crystal; symmetry; system; method; remark; result
Ba2SrNBi; No. 10; Ge_Bi, 1/6 substitution; PBE0; doubtful; "calculated largest spacing between adjacent energy levels near the Fermi level 0.493 eV; calculated energy gap between occupied and unoccupied states 0.493 eV"
NiLiSO4F; No. 2; V_O (q = 0) (site 2 of 4), 32-atom supercell; HSE; -; "calculated largest spacing between adjacent energy levels near the Fermi level 4.176 eV; calculated energy gap between occupied and unoccupied states 4.176 eV; net spin magnetisation per cell 0.000 μB; maximum atom-resolved spin moment 1.786 μB"